O_2Ge≡Si• near the interface of SiO₂ on Ge(001), 1.1 Å into the amorphous SiO2 from interface 2, total charge 0, reaction: Si• + HCl → Si-Cl + H; HISS (remark: one path at one site in one model; not checked against measurements); energy of the initial state with respect to the neutral dangling bond plus free HCl: 0.63 eV; apparent activation energy relative to the separated neutral dangling bond and gas-phase HCl: 0.89 eV; E(separated products) − E(separated reactants): 0.08 eV
threefold-coordinated Si atom with one dangling bond and three C neighbours, near the interface between SiO₂ and the polar (0001) and (000-1) faces of 4H-SiC (model no. 3), 0.6 Å into the 4H-SiC from interface 1, the Si face, (0001), of 4H-SiC against SiO2, total charge 0, reaction: Si• + HCl → Si-Cl + H; r2SCAN+rVV10 (remark: one path at one site in one model; the released atom ends up bonded, not free; not checked against measurements); energy of the initial state with respect to the neutral dangling bond plus free HCl: -0.17 eV; apparent activation energy relative to the separated neutral dangling bond and gas-phase HCl: 0.33 eV; energy of the final state with respect to the neutral dangling bond plus free HCl: -2.58 eV